Calculated properties

When Ba₄Hf₃O₁₀ in the Ruddlesden-Popper structure ((001) growth plane, -2% equibiaxial strain, Cmce, ideal Ruddlesden–Popper axes a ≤ b) is calculated with GGA-PBEsol (remark: the same calculation in r2SCAN+rVV10 missed its lab check; r2SCAN+rVV10 missed a lab check of how strain shifts anatase's soft mode), the frequency of the soft mode polarized along a is 118 cm⁻¹, the b-axis soft-mode frequency is 118 cm⁻¹, the frequency of the soft mode polarized along c is 132 cm⁻¹, the soft-mode fraction of the ionic dielectric tensor component ε_ion,aa is 0.10, the relative weight of the soft mode in the phonon part of the permittivity (E ∥ b) is 0.10 and the fractional soft-mode contribution to ε_ion along c is 0.20.
When bare m-HfO₂(-111) with adsorbed NbCl₅ (molecular adsorption, coverage 0.76 nm⁻²) is calculated with r²SCAN+rVV10 (remark: not checked against measurements; at best metastable, as a reacted form is lower in r2SCAN+rVV10), the adsorbate binding energy Eb (more negative = stronger binding) is -3.42 eV.
We ran GGA-PBEsol on the band of the C-C stretch of CH3 bonded to C (mixed with the C-C stretch of CH2 bonded to C and Si; one mode per cell) at the reacting site after the step O-H* + O-Si(nPr)Cl2* → (O)2Si(nPr)Cl* + HCl (earlier: Si(nPr)Cl3 binds at O-H and loses Cl as HCl) on amorphous SiO2 with 4.1 OH per nm² (1.5 nm² cell) (remark: such values missed their lab check in r2SCAN+rVV10; one small patch, and a learned potential made the glass; the product may have lower forms) and found that its band position (harmonic approximation) is 1034 cm⁻¹.
When a 6-atom Nb cluster on TiN(111), with a full layer of NH in the places of the next N (unreacted with the surface) is calculated with r²SCAN+rVV10 (remark: this method missed its lab check; a larger cell may hold a lower, longer shape; rests on an intact structure that is metastable against reacting with the surface; an idealized termination; the flat form isn't level), the relative energy of the upright or heaped isomer with respect to the flat-lying isomer is -3.47 eV.
We ran HISS on interstitial H near the interface of SiO2 on GaN(1-100) (2.1 Å into the amorphous SiO2 from interface 1, bonded to 1 O at charge +1, bonded to 1 Ga at charge -1, Fermi level at the VBM of GaN, against H2 molecules) (remark: one site in one model; the H stays a proton, with its electrons on the stack's own atoms; not checked against measurements) and found that its formation energy of the defect with charge q = 0 is 1.16 eV.
When Ni_Si in 4H-SiC (4H, Si(h) site, charge state -2, 2 unpaired electrons) is calculated with r²SCAN + T-matrix (remark: not checked against measurements; the defect's scattering is probably a little low; a charged defect's resonance can depend on the cell's size; leaves out scattering by the defect's spin or reorientation), the lowest resonant phonon-scattering frequency, sharp or broad, from the scattering phase shifts is 5.1 THz.
We ran CCSD(T)//ωB97X-D3(BJ) on SiH(CH₃)₃ + SiCl₂ → CH₃SiH(CH₃)SiCl₂CH₃ (insertion, gas phase) (remark: the same calculation in ωB97M-V missed its lab check on activation energies) and found that its enthalpy of the singlet transition state relative to the separated reactants at 298 K is 105.1 kJ mol⁻¹.
We ran rev-vdW-DF2 on the HCHO* → HCO* + H* step on the (101) face of Al/Cu-terminated θ-CuAl₂ (remark: not checked against measurements; the surface itself rearranges) and found that its ΔrE for separately adsorbed species is 0.54 eV.
We ran binary-encounter-Bethe (BEB) theory on G0W0 levels//ωB97X-D3(BJ) on gaseous FeCl3 (name: iron trichloride) (remark: not checked against measurements) and found that its maximum total electron-impact ionization cross section is 13.0 Å² and its incident electron energy at maximum ionization cross section is 75 eV.
When an O atom (bonded to 1 In, 2 Ga and 1 Zn; to 1 In, 1 Ga and 2 Zn without the defect; 2.65 Å from the defect) at an O vacancy holding one H (charge -1; as H on metal; the missing O was bonded to 2 In and 1 Zn; nearest metals In at 1.5 Å, In at 1.8 Å, Zn at 2.1 Å, Ga at 3.3 Å and Zn at 3.5 Å) in a-InGaZnO₄ at a low density of 5.24 g/cm³ is calculated with r²SCAN (remark: such values missed their lab check; a learned potential made the glass; it may ionize in a larger cell; metals trap two of the electrons, and in HSE06 such forms are almost never as stable as charge +1), the electric quadrupole coupling constant C_Q of the O-17 nucleus is -2.71 MHz and the ηQ is 0.43.
When amorphous indium gallium zinc oxide (In:Ga:Zn = 2:1:1 in atomic ratio) with interstitial hydrogen (structure 6, 171 atoms per cell) is calculated with DD-PBE0 + transition-state theory with r²SCAN prefactors (remark: a learned potential made the glass; the activation energy is too high, to judge by measurements), the log10 of the defect diffusivity in cm²/s, charge +1, 100 °C is -17.1.
We ran r²SCAN on an ordered alloy with C on 1 of 8 In sites in InP [F-43m] (neutral In7CP8 cell of symmetry R3m, in tension along [111], other stresses relaxed) (remark: not checked against measurements; the cell distorts with no load, and only one orientation of that was followed; earlier instabilities weren't tested) and found that its ideal tensile strength (first maximum of the true stress) is 10.0 GPa, its engineering strain corresponding to the ideal tensile strength is 16.7 % and its change in ideal tensile strength relative to the pure host is -20.3 %.
We ran r²SCAN on S on As's site at the As core of the Frank partial of vacancy type in GaAs [F-43m] (Burgers vector 1/3⟨111⟩, line along ⟨110⟩, fault plane (111), lowest core structure found, one defect per 16.0 Å of line) and found that its distance between sulfur and its closest atom in the bulk, charge +1 is 2.49 Å and its net charge on the sulfur atom from Löwdin population analysis, for the bulk defect with total charge +1 is -0.10 e.
When an O atom (bonded to 3 Ta of the surface; one of 3 alike) of reacted RuO4 (split into ORu (on Ta) and 3 × O (on Ta)) on bare Ta(110) slab (adsorption density 0.81 nm⁻²) is calculated with RPBE ΔSCF on r²SCAN+rVV10 geometries (remark: not checked against measurements; other products may be lower), the O 1s BE shift (after adding the work function of the surface without adsorbates, reference: O attached to Ru in RuO₄ vapor) is -3.93 eV.
We ran LAK with a full core hole on r²SCAN geometries on an O atom (neighbours Ga at 1.83 Å (which has 4 O), Ga at 1.95 Å (5 O), In at 2.07 Å (4 O); 2.74 Å from the defect) at an O vacancy (charge +2; the missing O was bonded to 1 In and 2 Ga; nearest metals Ga at 2.2 Å, Ga at 2.4 Å, Ga at 2.8 Å, Ga at 2.8 Å and In at 2.9 Å) in a-InGaO (In:Ga = 1:5) (remark: such values missed their lab check; a learned potential made the glass) and found that its O K-edge absorption onset shift relative to the same atom without the defect is 0.07 eV and its O K-edge XAS spectral centroid relative to that of the same atom in the absence of the defect is 0.02 eV.
When wurtzite-structure GaN containing 16.7 at.% zinc and 16.7 at.% titanium relative to total cations ((0001) thin film, in-plane biaxial strain +2%, one Ga₃₂Zn₈Ti₈N₄₈ quasirandom supercell, homogeneous ferroelectric switching along the path through the planar h-BN-like configuration) is calculated with LDA (remark: the same calculation in r2SCAN+rVV10 missed its lab check; real films switch at far lower fields), the ideal coercive field from the steepest point of the switching energy profile, forward is 24.6 MV/cm and the intrinsic coercive field for backward switching, from the steepest slope of the energy path is 24.3 MV/cm.
When SiH₂CH₃ adsorbed on Co/Si-terminated CoSi(100) precovered with 3.2 Me-amd per nm² (1.56 nm² cell, Me-amd: N,N'-dimethylacetamidinate) is calculated with optB88-vdW//rev-vdW-DF2 (remark: the same calculation in rev-vdW-DF2 missed its lab check on clean surfaces; the layer has a lower arrangement that the search missed), the ΔEf (vs. CH₄(g), SiH₄(g), H₂(g)) is -0.12 eV.
When an O atom (bonded to 1 In, 1 Ga and 2 Zn; 3.31 Å from the defect) at an O vacancy holding one H (charge +1; as H on metal; the missing O was bonded to 1 In, 2 Ga and 1 Zn; nearest metals Ga at 2.0 Å, Zn at 2.1 Å, In at 2.3 Å, Ga at 2.4 Å and Ga at 3.4 Å) in In-Ga-Zn oxide (amorphous, 2:3:1 metal atomic ratio) is calculated with LAK on r²SCAN geometries (remark: such values missed their lab check; a learned potential made the glass; includes a lasting rearrangement of the glass), the electric quadrupole coupling constant C_Q of the O-17 nucleus is -1.32 MHz.
When gaseous TiCl3(NEtMe) (name: trichloro(ethylmethylamido)titanium) is calculated with binary-encounter-Bethe (BEB) theory on G0W0 levels//ωB97X-D3(BJ) (remark: not checked against measurements), the Maxwellian electron-impact ionization rate coefficient at Te = 2 eV is 4.6e-16 m³/s, the Maxwellian electron-impact ionization rate coefficient at Te = 3 eV is 4.4e-15 m³/s, the Maxwellian electron-impact ionization rate coefficient at Te = 5 eV is 3.1e-14 m³/s and the Maxwellian electron-impact ionization rate coefficient at Te = 10 eV is 1.7e-13 m³/s.
When Mn on Y's site in cubic Y2O3 [Ia-3] (on the Y site with 6 O neighbours at a mean 2.28 Å, net spin 3 μB at charge +1 and 4 μB at charge 0) is calculated with DD-r²SCAN (remark: the host also self-traps holes; such values missed their lab check), the free-to-bound emission linewidth at 0 K (hole capture in charge state 0) is 0.52 eV.
We ran r²SCAN ΔSCF on r²SCAN+rVV10 geometries on a surface Mo atom (bonded to 10 Mo, and to Se of the adsorbate; 0.1 Å above the adsorbate-free surface's top heavy atom; one of 2 alike) beside intact adsorbed H2Se on bare Mo(110) (coverage 0.89 per nm²) (remark: its lab check passed, but had no case like this; at best metastable, as a reacted form is lower) and found that its Mo 3d5/2 binding energy (referenced to the Fermi level, calibrated to one measured line) is 227.71 eV, its Mo 3d5/2 BE shift from the substrate signal is -0.18 eV, its Mo 3d5/2 XPS shift due to initial-state effects, measured from the substrate's own peak is -0.06 eV and its final-state contribution to the Mo 3d5/2 core-level shift relative to the substrate peak is -0.12 eV.
When the reaction Al(CH3)2Cl* → Al(CH3)Cl* + CH3* on Al-terminated γ-TiAl(110) precovered with 17.5 F per nm² (1.37 nm² of surface per periodic cell) is calculated with harmonic transition-state theory on optB88-vdW//rev-vdW-DF2 (remark: the same calculation in rev-vdW-DF2 missed its lab check on clean surfaces' barriers; the layer has a lower arrangement that the search missed; the barrier may be too high, as the path starts above the reactants' lowest state; the surface itself rearranges; the search may have missed a lower arrangement of the layer; may include a further rebuilding of the surface; any barrier to entering the layer is left out; DFT didn't follow the whole path; may be too fast, as any rise to the separated fragments isn't counted), the base-10 logarithm of the reaction probability per incident gas molecule at 300 °C, if not blocked by the layer is -2.6.
We ran HISS on chlorine substituting for oxygen in amorphous indium gallium zinc oxide (In:Ga:Zn = 10:1:1) (averaged over sites) (remark: a learned potential made the glass; not checked against measurements; a lower hop is often missed; one hop doesn't show how mobile it is) and found that its smallest single-hop migration energy barrier for Cl at charge +1 is 1.58 eV.
When Si-for-Cu substitution at the coincidence-site-lattice interface of θ-CuAl₂(001) (Al-terminated) and TaN(0001) (WC-type, Ta-terminated) (1 solute per 1.08 nm², 3:15 surface unit cell match, twist angle 15°, TaN strain 0.1% and -3.7%) is calculated with r²SCAN (remark: not checked against measurements; an idealized interface, with no sites tried inside the TaN; the fracture surfaces are metastable; a lower, rearranged form isn't counted; may depend strongly on the coverage; the host has moments that may be an artifact; the conductor would break within itself first), the substitutional-solute segregation energy to the CuAl₂ fracture surface from bulk CuAl₂ (negative for favorable segregation) is -0.72 eV.